Computed values

We ran PBEsol ΔSCF on r2SCAN geometries on a Ti atom (bonded to 5 N at 1.96 to 2.16 Å and 1 O at 2.16 Å; bonded to the added O; 2.2 Å into the electrode from the electrode's other outer plane) at O on N's site (4.3 Å into the electrode from the electrode's outer plane) in a stack of TiN(001)/monoclinic ZrO$_{2}$(010)/TiN(001) capacitor with excess oxygen (5.5 atoms/nm²) (remark: atoms' shifts narrowly missed their lab check; one small model of the interface) and found that its defect-induced shift in the Ti 2p binding energy of the same atom is 0.09 eV, its Ti 2p initial-state shift referenced to the same atom without the defect is 0.19 eV and its contribution of final-state screening to the titanium 2p XPS shift compared with the same atom without the defect is -0.10 eV.
When a Ti atom (bonded to 1 H at 1.79 Å, 3 N at 2.06 to 2.12 Å and 1 O at 2.54 Å; bonded to the added H; in the electrode's outer plane that the polarization points away from) at interstitial H (1.8 Å into the orthorhombic Hf0.5Zr0.5O2 from the electrode's outer plane that the polarization points away from) in a stack of orthorhombic Hf$_{0.5}$Zr$_{0.5}$O$_{2}$ thin film between (111)-oriented TiN electrodes is calculated with r2SCAN ΔSCF (remark: atoms' shifts narrowly missed their lab check; one small model of the interface; the stack's own moments are left out), the defect-induced shift in the Ti 2p binding energy of the same atom is 0.16 eV.